Ba7 Hf1 O21 Sn6 in P4/mmm
functional: a calculation of effective masses (r2SCAN on HSE06's structure, without spin-orbit coupling)
distance from the holes' edge to the other spin's: 0.00 eV

double perovskite Ba2MgTeO6
functional: a calculation of effective masses (r2SCAN on HSE06's structure, without spin-orbit coupling)
distance from the holes' edge to the other spin's: 0.00 eV

CdGeO3 in C2/c
functional: a calculation of effective masses (r2SCAN on HSE06's structure, without spin-orbit coupling)
distance from the holes' edge to the other spin's: 0.00 eV

Mg3SbN in Pm-3m
functional: a calculation of effective masses (r2SCAN on HSE06's structure, without spin-orbit coupling)
distance from the holes' edge to the other spin's: 0.00 eV
mean mass of the heavier carrier in r2SCAN: 0.38 mₑ

beta-magnesium arsenide in P-3m1
functional: a calculation of effective masses (r2SCAN on HSE06's structure, without spin-orbit coupling)
distance from the holes' edge to the other spin's: 0.00 eV
mean mass of the heavier carrier in r2SCAN: 0.32 mₑ

tin selenohypodiphosphate in R-3
functional: a calculation of effective masses (r2SCAN on HSE06+D3's structure, without spin-orbit coupling)
distance from the holes' edge to the other spin's: 0.00 eV

Hg3ZrSe2Cl6 in P21/c
functional: a calculation of effective masses (r2SCAN on HSE06+D3's structure, without spin-orbit coupling)
distance from the holes' edge to the other spin's: 0.00 eV

Ag1 Sc1 Se2 in R-3m
functional: a calculation of effective masses (r2SCAN on HSE06's structure, without spin-orbit coupling)
distance from the holes' edge to the other spin's: 0.00 eV
mean mass of the heavier carrier in r2SCAN: 1.24 mₑ

Cs2 H6 Mg1 Sn1 in Fm-3m
functional: a calculation of effective masses (r2SCAN on HSE06's structure, without spin-orbit coupling)
distance from the holes' edge to the other spin's: 0.00 eV
mean mass of the heavier carrier in r2SCAN: 0.46 mₑ

KSbO2 in C2/c
functional: a calculation of effective masses (r2SCAN on HSE06's structure, without spin-orbit coupling)
distance from the holes' edge to the other spin's: 0.00 eV